First-principles data

We ran HSE06 hybrid DFT on a neutral zinc antisite on the cobalt site in monoclinic ZnCoO₂ [Pc, no. 7] (32-atom supercell) and found that its density of states within about 0.4 eV of the Fermi energy is 0.000 states/eV per atom, its net magnetic moment of the simulation cell (spin only) is 3 Bohr magnetons and its max. atomic spin moment m_s is 2.461 Bohr magnetons.
When a (100)-oriented tetragonal PdRhBaSb₂ surface [P4/nmm, no. 129] (9.4-Å-thick slab) is calculated with r2SCAN meta-GGA, the density of states within about 0.2 eV of the Fermi energy is 0.674 states/eV per atom.
When a (010)-oriented monoclinic MoWLa₂C₃ surface [Cm, no. 8] (5.1-Å-thick slab) is calculated with HISS (remark: doubtful: it includes the strain energy of another functional's geometry), the specific surface energy is 1.64 J m⁻².
When a (100)-oriented tetragonal Rh₂SrSiAs surface [I4mm, no. 107] (4.1-Å-thick slab) is calculated with DFT (PBEsol) (remark: doubtful), the density of states within about 0.2 eV of the Fermi energy is 0.563 states/eV per atom.